- amorphous SiO2 with 4.1 OH per nm², reaction O-H* + AsH3 → O-AsH2* + H2, 1.45 nm² cell: HSE06-D3(BJ)//r2SCAN+rVV10 (remark: r2SCAN+rVV10 missed its lab check on barriers; one patch of a glass that a learned potential made; the slab has a lower form) activation barrier (from the adsorbed state) 2.79 eV, transition-state energy (relative to the separated reactants) 2.26 eV
- Si(111) capped by a monolayer of H, one on each topmost Si, etch step (*Si)SiI3 + I(g) → *Si• + SiI4(g) (I• breaking the last Si-Si back bond), 1.15 nm² cell: RPBE//r2SCAN+rVV10 (remark: r2SCAN+rVV10 missed its lab check on barriers; a lower path may exist; its electronic state is in doubt; semilocal DFT tends to lower or remove radicals' barriers) activation barrier (from the adsorbed state) 1.11 eV, reverse barrier (from the adsorbed products) 1.59 eV
- hydroxylated monoclinic HfO2(-111) with 2.3×10¹⁴ cm⁻² terminal and 2.3×10¹⁴ cm⁻² bridging OH groups, reaction O-H* + O-Hf(OH)3* → (O)2Hf(OH)2* + H2O (condensation; following O-H* + HfCl4 → O-HfCl3* + HCl and then O-HfCl3* + H2O → O-HfCl2(OH)* + HCl and then O-HfCl2(OH)* + H2O → O-HfCl(OH)2* + HCl and then O-HfCl(OH)2* + H2O → O-Hf(OH)3* + HCl; the grafted Hf is bonded to two O and one OH of the surface), 1.31 nm² cell: RPBE//r2SCAN+rVV10 (remark: not checked against measurements) activation barrier 0.80 eV, reverse barrier (from the adsorbed products) 0.32 eV, overall barrier (largest rise from any state to a later one, desorption included) 0.94 eV
- bare (100) face of TiN, reaction [C6H5S]* + Ru(tmm)(CO)3 → [C6H5S]Ru(tmm)(CO)2* + CO (Ru(tmm)(CO)3 = tricarbonyl(trimethylenemethane)ruthenium) at a full inhibitor layer of benzenethiol (bound by PhSH → C6H5S* + ½ H2; 2.8 per nm²), less one molecule per cell,, 1.78 nm² cell: rev-vdW-DF2//r2SCAN+rVV10 (remark: not checked against measurements; an unconfirmed saddle; its electronic state is in doubt) activation barrier (from the adsorbed state) 1.62 eV
- bare Ti(0001), etch step CCl4(g) → CCl (on 4 Ti) + 3 Cl (each on 3 Ti) (CCl4 breaking its C-Cl bond), 1.19 nm² cell: r2SCAN+rVV10 (remark: not checked against measurements; no saddle was found; r2SCAN+rVV10's magnetism here may be an artefact) activation barrier (from the start of the path) 0.00 eV
- Ru(0001) with a terrace F density of 4.0 per nm², etch step *RuF4 + *F → RuF5(g) (the Ru is an adatom, and takes F from the terrace), 1.01 nm² cell: r2SCAN+rVV10 (remark: not checked against measurements; its electronic state is in doubt) activation barrier (from the start of the path) 0.68 eV, reverse barrier (from the adsorbed products) 0.23 eV
- amorphous Al2O3 with 7.2 OH per nm², reaction C3H9OSi* + H* → C3H10OSi at a full inhibitor layer of (dimethylamino)trimethylsilane (bound by SiMe3(NMe2) + H* → SiC3H9* + C2H7N; 2.7 per nm²), 1.11 nm² cell: r2SCAN+rVV10 (remark: this method missed its lab check on layers' densities and losses; one patch of a glass that a learned potential made; the slab has a lower form) activation barrier 0.56 eV, reaction energy (to the adsorbed products) 0.43 eV, reaction energy (to the separated products) 1.61 eV, desorption energy of the gaseous product 1.17 eV
- amorphous Ta2O5 with 4.7 OH per 100 Å² of surface, reaction Hf(NO3)4 → Hf(NO3)3* + NO3* (with one of the surface's OH pulled off it and onto the Hf), 1.27 nm² cell: ωB97M-V//r2SCAN+rVV10 (remark: r2SCAN+rVV10 missed its lab check on barriers; one patch of a glass that a learned potential made; the slab has a lower form) activation barrier (from the adsorbed state) 1.51 eV, transition-state energy (relative to the separated reactants) -1.09 eV
- hydroxylated wurtzite ZnO(0001), with 5.6 bridging OH per nm², reaction O-H* + RuO4 → O-RuO3(OH)*, 1.08 nm² cell: rev-vdW-DF2//r2SCAN+rVV10 (remark: r2SCAN+rVV10 missed its lab check on barriers; a higher saddle may lie on the way; includes a rearrangement of the surface; the path was followed in a higher electronic state; the polar slab has an unscreened field) activation barrier (from the adsorbed state) 0.38 eV
- bare TiC(100), reaction HfCl4 → HfCl3* + Cl*, 1.21 nm² cell: r2SCAN+rVV10 (remark: this method missed its lab check on barriers) activation barrier (from the adsorbed state) 1.75 eV, transition-state energy (relative to the separated reactants) -1.09 eV
- β-Si3N4(0001) with 6.0 surface NH2 and 6.0 surface NH species per square nanometre, reaction Hf-N-H* + Si2Cl6 → Hf-N-Si(SiCl3)Cl2* + HCl (next cycle's ligand exchange; following N-H* + HfCl4 → N-HfCl3* + HCl and then N-HfCl3* + NH3 → N-HfCl2(NH2)* + HCl and then N-HfCl2(NH2)* + NH3 → N-HfCl(NH2)2* + HCl and then N-HfCl(NH2)2* + NH3 → N-Hf(NH2)3* + HCl; the grafted Hf is bonded to one N and two NH2 of the surface; SiCl3 = trichlorosilyl), 1.50 nm² cell: HSE06-D3(BJ)//r2SCAN+rVV10 (remark: r2SCAN+rVV10 missed its lab check on barriers; a higher saddle may lie on the way; a lower path may exist) activation barrier (from the adsorbed state) 0.53 eV, transition-state energy (relative to the separated reactants) -1.44 eV, reverse barrier (from an intermediate) 0.06 eV, overall barrier (largest rise from any state to a later one, desorption included) 1.23 eV
- amorphous Si46N32C26H28 (SiCN:H, [H] = 21 at.%), reaction Si-N + NH3 → Si-NH2 + H-N of one molecule with one Si-N bond, at one 1.73 Å bond picked as typical, with the attacked Si bonded to 1 H, 2 N and 1 C, and the leaving N to 3 Si at angles of 123° and 126° to the bond: r2SCAN on r2SCAN+rVV10 geometries (remark: barely checked against measurements; the glass is a bond-switching model; other bonds change too; this glass's gap and easiest reactions may be those of defects; probably about 0.2 eV too low, to judge by coupled cluster on molecules; includes the molecule's move from another atom, where it may react more easily; the attacked bond doesn't fully break) activation barrier (from the molecule's lowest state beside the bond) 1.01 eV
- Cu2O(100) with 5.6 bridging OH per 100 Å² (model for the native oxide on copper), reaction O-H* + RuO4 → O* and (RuO4·H)*, 1.43 nm² cell: HSE06-D3(BJ)//r2SCAN+rVV10 (remark: r2SCAN+rVV10 missed its lab check on barriers; an electron probably moves on adsorption; its electronic state is in doubt) activation barrier (from the adsorbed state) 0.61 eV
- clean W(110), reaction Ti(NMe2)4 → Ti(NMe2)3* + NMe2* (Ti(NMe2)4 = tetrakis(dimethylamido)titanium), 1.13 nm² cell: r2SCAN+rVV10 (remark: this method missed its lab check on barriers) activation barrier (from the adsorbed state) 0.54 eV, transition-state energy (relative to the separated reactants) -3.30 eV
- otherwise H-terminated 4H-SiC(0001) with bilayer steps, reaction C2H2(g) → C2H2* (addition to dangling bonds; one C atom bonds to each site) at an atom of a step's edge and a top atom bonded to it (bare C and bare Si), 2.62 nm² cell: ωB97M-V//r2SCAN+rVV10 (remark: r2SCAN+rVV10 missed its lab check on barriers) activation barrier (from the adsorbed state) 0.18 eV, transition-state energy (relative to the separated reactants) -0.50 eV, reverse barrier 2.47 eV
- otherwise H-passivated Si(110) surface, reaction SnH3* → SnH* + H2(g) (elimination from an adsorbed fragment; the group's H leaves with one of its own H atoms) at two bonded surface atoms (Ge-SnH3 and Ge-H), 1.25 nm² cell: r2SCAN+rVV10 (remark: not checked against measurements; a higher saddle may lie on the way; the surface rearranged as it relaxed) activation barrier 1.37 eV, reverse barrier (from the adsorbed products) 0.86 eV
- clean Mo(110), reaction C6H6N* + H2 → aniline + H* at a full inhibitor layer of aniline (bound by aniline → C6H6N* + ½ H2; 2.6 per nm²), 1.54 nm² cell: rev-vdW-DF2//r2SCAN+rVV10 (remark: r2SCAN+rVV10 missed its lab check on layers' densities and losses; a higher saddle may lie on the way) activation barrier (from the adsorbed state) 1.21 eV, transition-state energy (relative to the separated reactants) 1.14 eV
- amorphous Si2N2O with surface coverages of 1.7 nm⁻² for NH2, 3.4 nm⁻² for OH and 3.4 nm⁻² for NH, reaction N-H* + MoCl5 → N-MoCl4* + HCl, 1.18 nm² cell: optB88-vdW//r2SCAN+rVV10 (remark: r2SCAN+rVV10 missed its lab check on barriers; includes a surface proton's move; its edge-sharing tetrahedra may be unusually reactive; one patch of a glass that a learned potential made; the slab has a lower form) activation barrier (from the adsorbed state) 0.94 eV
- amorphous TiO2 with 4.1 OH per 100 Å² of surface, reaction C2H3O2* + H2 → AcOH + H* at a full inhibitor layer of acetic acid (bound by AcOH + OH* → C2H3O2* + H2O; 4.1 per nm²), 1.46 nm² cell: optB88-vdW//r2SCAN+rVV10 (remark: r2SCAN+rVV10 missed its lab check on layers' densities and losses; a higher saddle may lie on the way; one patch of a glass that a learned potential made) activation barrier (from the adsorbed state) 1.74 eV, transition-state energy (relative to the separated reactants) 1.63 eV
- slab of AlN(10-10) with one NH2 adsorbed at each top-layer Al site and one H at each top-layer N site, etch step *Al + *NH2 + HF(g) + HF(g) → *Al-F + HF(g) + NH3(g) (HF turning NH2 into NH3, with a second HF as the proton's relay), 0.93 nm² cell: rev-vdW-DF2//r2SCAN+rVV10 (remark: not checked against measurements; a higher saddle may lie on the way; the saddle covers only a later part of the step) activation barrier (from the start of the path) 0.54 eV, transition-state energy (relative to the separated reactants) -1.33 eV, overall barrier (largest rise from any state to a later one, desorption included) 0.54 eV
- Ge(001)-(2×1)-Cl surface, reaction GeH4(g) + Cl* → H* + GeH3Cl(g) (exchange with a surface group; the two bonds swap partners) at a surface Sn atom next to Ge, 2.56 nm² cell: ωB97M-V//r2SCAN+rVV10 (remark: not checked against measurements) activation barrier (from the adsorbed state) 1.44 eV, transition-state energy (relative to the separated reactants) 1.20 eV, reverse barrier (from the adsorbed products) 1.42 eV, overall barrier (largest rise from any state to a later one, desorption included) 1.44 eV
- amorphous InGaZnO4 with 6.9×10¹⁴ OH/cm², reaction O-Ga(NMe2)2* + H2O → O-Ga(NMe2)(OH)* + HNMe2 (co-reactant's ligand exchange; following O-H* + Ga(NMe2)3 → O-Ga(NMe2)2* + HNMe2; the grafted Ga is bonded to one O and one OH of the surface), 1.16 nm² cell: r2SCAN+rVV10 (remark: this method missed its lab check on barriers; a higher saddle may lie on the way; a lower path may exist; one patch of a glass that a learned potential made) activation barrier (from the adsorbed state) 0.68 eV, transition-state energy (relative to the separated reactants) 0.00 eV, reverse barrier (from the adsorbed products) 0.53 eV
- Ge(100)-(2×1):Cl with one Cl per dimer atom, etch step (*Ge)2(*GeCl)GeCl + H2O(g) → (*Ge)2GeCl(OH) + *GeHCl (H2O breaking the Ge-Ge dimer bond), 1.28 nm² cell: rev-vdW-DF2//r2SCAN+rVV10 (remark: r2SCAN+rVV10 missed its lab check on barriers) activation barrier (from the adsorbed state) 1.21 eV, transition-state energy (relative to the separated reactants) 0.85 eV, reverse barrier 0.24 eV, overall barrier (largest rise from any state to a later one) 1.21 eV
- α-AlF3(01-12) with one added AlF3 unit, ligand transfer F* + SiCl4 → Cl* + SiFCl3, which hands Cl to the added Al atom (originally bonded to 5 F), 1.92 nm² cell: ωB97M-V//r2SCAN+rVV10 (remark: r2SCAN+rVV10 missed its lab check on barriers; a higher saddle may lie on the way; the barrier may be largely the molecule's release from another site) activation barrier (from the adsorbed state) 1.19 eV, transition-state energy (relative to the separated reactants) 0.49 eV, reverse barrier (from the adsorbed products) 0.95 eV